{"compound": "IrPd2PtCu4As", "space_group": "Amm2", "method": "r2SCAN, intrinsic part, bands filled at 300 K", "spin-Hall conductivity (SHC) at the r²SCAN level [ħ/e S/cm]": 490, "collinear spin Hall conductivity from r2SCAN with spins parallel to the spin current [ħ/e S/cm]": 234}
{"compound": "Be2(NH3)B4N4F4", "space_group": "P3", "method": "HSE06", "HSE06 hole complexity factor": 6.4, "smallest eigenvalue of the HSE06 hole effective mass tensor [mₑ]": 0.63, "smallest HSE06 direct gap between the top two valence bands near the band edge [eV]": 2.61, "assured hole Fermi surface complexity factor (HSE06)": 5.5, "assured hole DOS mass m_dh calculated with the HSE06 hybrid functional [mₑ]": 2.81}
{"compound": "SrWON2", "space_group": "Pc", "method": "r2SCANh", "average volume per atom [Å³ per atom]": 13.0}
{"compound": "LiAgGaAlO4", "space_group": "Pc", "method": "r2SCAN+rVV10", "heat of formation [eV/atom]": -2.14}